Computed values

Compound  Case  Method  Remark  Result
initially bare Si0.5Ge0.5(100), with buckled dimers (p(2×2)), after adsorbing 3.3 F per nm²  reaction F(g) → F(surface), 1.23 nm² surface cell  RPBE//r²SCAN+rVV10  r2SCAN+rVV10 missed its lab check on metals; one random arrangement of the alloy  integral reaction energy at this coverage, averaged from zero coverage -5.15 eV
originally adsorbate-free bixbyite In2O3(111) following oxygen-to-chlorine exchange (0.6 O removed per nm², 2 Cl added per O removed)  reaction O(surface) + Cl2(g) → 2 Cl(surface) + 1/2 O2(g), 1.78 nm² surface cell  RPBE//r²SCAN+rVV10  not checked against measurements  integral reaction energy at this coverage, averaged from zero coverage -1.67 eV
Mo(110), with half a layer of O in threefold hollows (2×1), after adsorbing 10.7 Cl per nm²  reaction Cl(g) → Cl(surface), 1.12 nm² cell  RPBE//r²SCAN+rVV10  r2SCAN+rVV10 missed its lab check; a rebuilt layer, which a real surface needn't reach  integral reaction energy at this coverage, averaged from zero coverage -2.47 eV
TiN(111), with a full layer of O in the places of the next N, after adsorbing 6.5 Cl per nm²  reaction HCl(g) → Cl(surface) + 1/2 H2(g), 0.93 nm² surface cell  RPBE//r²SCAN+rVV10  not checked against measurements; a rebuilt layer, which a real surface needn't reach  integral reaction energy at this coverage, averaged from zero coverage -0.48 eV
aluminum (110) surface, bare before adsorption, with 17.8 × 10¹⁴ Cl atoms/cm² adsorbed  reaction HCl(g) → Cl(surface) + 1/2 H2(g), 0.90 nm² surface cell  RPBE//r²SCAN+rVV10  r2SCAN+rVV10 missed its lab check; a rebuilt layer, which a real surface needn't reach  integral reaction energy at this coverage, averaged from zero coverage -0.95 eV
initially bare wurtzite ZnO(10-10) with 4.5 O per 100 Å² each replaced by 2 F  reaction O(surface) + 2 HF(g) → 2 F(surface) + H2O(g), 1.34 nm² surface cell  r²SCAN+rVV10  not checked against measurements  integral reaction energy at this coverage, averaged from zero coverage -1.61 eV; mean energy change of the reaction on going from 3.0 nm⁻² to this coverage -1.41 eV
tungsten (110) surface, bare before adsorption, with 7.1 × 10¹⁴ O atoms/cm² adsorbed  reaction H2O(g) → O(surface) + H2(g), 0.85 nm² surface cell  r²SCAN+rVV10  this method missed its lab check  integral reaction energy at this coverage, averaged from zero coverage -2.05 eV
β-Si3N4(0001) with 6.0 F and 6.0 NH per nm², after replacing 4.0 N per nm² by 3 F each  reaction N(surface) + 3 HF(g) → 3 F(surface) + NH3(g), 1.50 nm² cell  r²SCAN+rVV10  not checked against measurements; a rebuilt layer, which a real surface needn't reach  integral reaction energy at this coverage, averaged from zero coverage -3.06 eV; mean energy change of the reaction on going from 2.7 nm⁻² to this coverage -4.40 eV
copper (111) surface, bare before adsorption, with 4.6 × 10¹⁴ N atoms/cm² adsorbed  reaction N(g) → N(surface), 0.66 nm² surface cell  RPBE//r²SCAN+rVV10  r2SCAN+rVV10 missed its lab check; a rebuilt layer, which a real surface needn't reach  integral reaction energy at this coverage, averaged from zero coverage -3.42 eV
rearranged form of bare monoclinic HfO2(001), after replacing 2.8 O per nm² by S  reaction O(surface) + 1/2 S2(g) → S(surface) + 1/2 O2(g), 1.05 nm² surface cell  rev-vdW-DF2//r²SCAN+rVV10  not checked against measurements  integral reaction energy at this coverage, averaged from zero coverage 1.45 eV
Br-adsorbed NiSi(010) (7.1 atoms/nm² on the bare surface, Pnma setting with b shortest)  reaction Br(g) → Br(surface), 1.13 nm² surface cell  r²SCAN+rVV10  not checked against measurements; a rebuilt layer, which a real surface needn't reach; the starting surface has a lower form  integral reaction energy at this coverage, averaged from zero coverage -3.07 eV
rearranged form of bare β-Ga2O3(010), after replacing 2.9 O per nm² by S  reaction O(surface) + H2S(g) → S(surface) + H2O(g), 1.37 nm² surface cell  RPBE//r²SCAN+rVV10  not checked against measurements  integral reaction energy at this coverage, averaged from zero coverage -1.16 eV; mean energy change of the reaction on going from 0.7 nm⁻² to this coverage -1.13 eV